{"formula": "α-Al₂O₃", "case": "Ga_{Al}-Cl_{O}, charge 0, spin 1/2, about C1 symmetry, nucleus: O with 3 Al at 1.81 to 1.90 Å and 1 Ga at 2.03 Å, 2.03 Å from the atom with the most spin", "xc": "r2SCAN on HSE06 geometries", "remark": "this charge is never the stable one; in a test radical the isotropic part was over 25% off the all-electron value", "isotropic hyperfine interaction with the oxygen-17 nucleus [MHz]": -153, "anisotropic part b of the ¹⁷O hyperfine interaction (A∥ = a_iso + 2b) [MHz]": -18.4}
{"formula": "m-HfO₂", "case": "Cuᵢ-Sc_{Hf}, charge +1, spin 1/2, about C1 symmetry, nucleus: O with 1 Cu at 1.93 Å and 3 Hf at 2.15 to 2.21 Å, 1.93 Å from the atom with the most spin", "xc": "DFT-HSE06", "isotropic hyperfine interaction with the oxygen-17 nucleus [MHz]": -40.5, "anisotropic part b of the ¹⁷O hyperfine interaction (A∥ = a_iso + 2b) [MHz]": -15.7, "¹⁷O C_Q [MHz]": -3.12, "electric field gradient asymmetry parameter": 0.88, "spin density integrated over the atom's Voronoi cell [electrons]": 0.086, "s-projected spin magnetization within the atom's PAW sphere [electrons]": 0.005}
{"formula": "baddeleyite (ZrO₂)", "case": "Ta_{Zr}-C_{O}, charge 0, spin 1/2, on the O site with 4 Zr at a mean 2.21 Å, about C1 symmetry, nucleus: O with 3 Zr at 2.05 to 2.18 Å, 2.95 Å from the atom with the most spin", "xc": "DFT-HSE06", "remark": "this charge is never the stable one", "isotropic hyperfine interaction with the oxygen-17 nucleus [MHz]": -6.91, "anisotropic part b of the ¹⁷O hyperfine interaction (A∥ = a_iso + 2b) [MHz]": -3.53, "¹⁷O C_Q [MHz]": -0.64, "electric field gradient asymmetry parameter": 0.20, "spin density integrated over the atom's Voronoi cell [electrons]": 0.024, "s-projected spin magnetization within the atom's PAW sphere [electrons]": 0.001}